PET-MAD-S 1.6 (machine-learned potential) predicts that a (11-20)-oriented surface of CaZnO<sub>2</sub> in R-3m (film thickness 8.0 Å) has a surface energy of 1.4 J/m2.

MACE-MPA-0 (machine-learned potential) gives the (11-20) surface of CdHfO3 in R3c (8.3 Å film) a surface energy of 1.1 J/m2.

LDA gives the (100) surface of Cd3F2Br4 in I4/mmm (11.9 Å film) a surface energy of 0.3 J/m2.

PBEsol gives the (0001) surface of MnFe2Ni9 in P-3m1 (18.2 Å film) a surface energy of 2.4 J/m2.

PBE predicts that the (001) surface of MnP-type NiSi in Pnma (11.2 Å film) has a surface energy of 1.9 J/m2.

PBEsol gives a (110)-oriented surface of TiVCN in P4/mmm (film thickness 6.2 Å) a surface energy of 1.6 J/m2.

CHGNet 0.3.0+D3(BJ) (machine-learned potential) gives a (010)-oriented surface of GeSiO<sub>4</sub> in Cmmm (film thickness 12.4 Å) a surface energy of 1.1 J/m2.

PBEsol predicts that a (11-20)-oriented surface of CSi<sub>3</sub> in R3m (film thickness 6.7 Å) has a surface energy of 1.1 J/m2.

MACE-MPA-0 (machine-learned potential) gives a (010)-oriented surface of copper germanium selenide in Cc (film thickness 11.7 Å) a surface energy of 0.4 J/m2.

PET-OMAD-S+D3(BJ) (machine-learned potential) gives a (100)-oriented surface of InGaP<sub>2</sub> in Pmn2<sub>1</sub> (film thickness 6.1 Å) a surface energy of 1.0 J/m2.

PBE gives a (100)-oriented surface of VCoNiSi<sub>6</sub> in I4mm (film thickness 5.4 Å) (remark: doubtful: the cell's symmetry or starting geometry may have kept it from a lower structure) a surface energy of 1.5 J/m2.

r2SCAN gives a (010)-oriented surface of CoNiAl<sub>2</sub> in Pmc2<sub>1</sub> (film thickness 14.8 Å) (remark: doubtful: it includes the strain energy of another functional's geometry) a surface energy of 2.1 J/m2.

MACE-MPA-0 (machine-learned potential) predicts that a (001)-oriented surface of TiNbN<sub>2</sub> in I4<sub>1</sub>/amd (film thickness 8.6 Å) has a surface energy of 1.0 J/m2.

PET-MAD-S 1.6 (machine-learned potential) gives a (11-20)-oriented surface of Al<sub>2</sub>CTe in R3m (film thickness 5.4 Å) a surface energy of 0.8 J/m2.

r2SCAN predicts that a (110)-oriented surface of half-Heusler ScNiSb (film thickness 10.7 Å) (remark: doubtful: it includes the strain energy of another functional's geometry) has a surface energy of 1.5 J/m2.

revPBE predicts that a (010)-oriented surface of TiNbSiGe in Cm (film thickness 7.2 Å) (remark: doubtful: it includes the strain energy of another functional's geometry) has a surface energy of 1.5 J/m2.

PET-MAD-S 1.6+D3(BJ) (machine-learned potential) predicts that a (11-20)-oriented surface of GaAl<sub>2</sub>P<sub>3</sub> in P3m1 (film thickness 7.8 Å) has a surface energy of 1.1 J/m2.

PBE gives a (10-10)-oriented surface of NbReSi in P-62m (film thickness 11.9 Å) a surface energy of 2.6 J/m2.

PBE predicts that a (001)-oriented surface of PtSn<sub>4</sub> in Ccce (film thickness 9.6 Å) (remark: doubtful: it includes the strain energy of another functional's geometry) has a surface energy of 0.7 J/m2.

MACE-MPA-0 (machine-learned potential) gives a (11-20)-oriented surface of CoZnAsBr in R3m (film thickness 5.3 Å) a surface energy of 0.2 J/m2.

SevenNet-l3i5 (machine-learned potential) predicts that the (001) surface of B20 CoSi in P213 (6.6 Å film) has a surface energy of 1.6 J/m2.

r2SCAN predicts that a (010)-oriented surface of TiTaGe<sub>2</sub> in Amm2 (film thickness 9.0 Å) (remark: doubtful: it includes the strain energy of another functional's geometry) has a surface energy of 1.7 J/m2.

PBEsol gives a (010)-oriented surface of GaAl<sub>4</sub>As<sub>5</sub> in Cm (film thickness 6.0 Å) a surface energy of 0.8 J/m2.

PBEsol gives the (010) surface of WMo2 in Fmmm (4.4 Å film) a surface energy of 3.2 J/m2.

MACE-MPA-0 (machine-learned potential) gives the (110) surface of B2 CoGa in Pm-3m (12.2 Å film) a surface energy of 1.5 J/m2.

EAM (force field) predicts that the (110) surface of Ti3MoCo2 in Fmm2 (6.4 Å film) has a surface energy of 1.8 J/m2.

MACE-MPA-0 (machine-learned potential) gives the (001) surface of alpha-Sr2VO4 in I4/mmm (19.1 Å film) a surface energy of 0.6 J/m2.

PBE+D3(BJ) gives a (10-10)-oriented surface of aluminum nitride (film thickness 8.1 Å) (remark: doubtful: it includes the strain energy of another functional's geometry) a surface energy of 2.6 J/m2.

AM05 predicts that a (010)-oriented surface of CdHg<sub>2</sub>Te<sub>3</sub> in Imm2 (film thickness 6.9 Å) (remark: doubtful: it includes the strain energy of another functional's geometry) has a surface energy of 0.2 J/m2.

CHGNet 0.3.0 (machine-learned potential) gives a (0001)-oriented surface of Mn<sub>3</sub>Ir in P6<sub>3</sub>/mmc (film thickness 6.0 Å) a surface energy of 1.4 J/m2.

PBE predicts that a (001)-oriented surface of C49 hafnium disilicide in Cmcm (film thickness 5.5 Å) (remark: doubtful: it includes the strain energy of another functional's geometry) has a surface energy of 1.7 J/m2.

MACE-MPA-0+D3(BJ) (machine-learned potential) predicts that a (110)-oriented surface of gallium(III) phosphide (film thickness 11.5 Å) has a surface energy of 1.0 J/m2. Experiment gives it a surface energy of 0.94 J/m² ((110) face, fracture energy, fracture experiments).